[AM05] Rb3KCu2Sb2 (rubidium potassium copper antimonide) [#6]: calculated minimum vertical band gap = 1.162 eV
[DFT-HSE06] LaZn3Al [I4mm], -1.6% uniaxial strain along [110]: calculated VBM–CBM gap = 0.0 eV
[DFT-r2SCAN] La2Zn5Al3 [P-4m2]: volume per atom = 20 Å^3/atom
[RS-DDH] C24H18NPS [P-1], at 1 GPa: calculated VBM–CBM gap = 4.7 eV